non-crystalline SiO2 carrying 4.1 OH per nm² of surface, V atom (in C3H7O2V; bonded to 2 O, and to 2 O of the surface) of the adsorbed product of the step O-H* + O-VO(OiPr)2* → (O)2VO(OiPr)* + iPrOH (earlier: VO(OiPr)3 binds at O-H and loses OiPr as iPrOH), coverage 0.69 per nm² by PBEsol ΔSCF on r²SCAN+rVV10 geometries (remark: its lab check passed, but had no case like this; one small patch, and a learned potential made the glass; the surface is metastable, as it has a lower form; its calibration, in a metal, may not carry over; the product may have lower forms; less sure, as electrons probably drifted into a level that the hole pulls down; less sure for a transition metal in a compound) -> V 2p3/2 binding energy (referenced to the vacuum level of the adsorbate-free surface, calibrated to one measured line) 523.01 eV